Simulation summary

Crystal, Space group, Functional, Minimum optical phonon frequency ω_min at the Γ point (imaginary modes negative) [cm-1]
AlV7, Cmmm, PET-OMat-S (machine-learned potential), 140.2
Zn3Hg3Se5Te, P3m1, PET-OMAD-S (machine-learned potential), 17.55
In2MgSe4, Fd-3m, PBEsol, 36.62
ordered ScTe0.5Se0.5, P63/mmc, PET-OMat-S (machine-learned potential), 76.81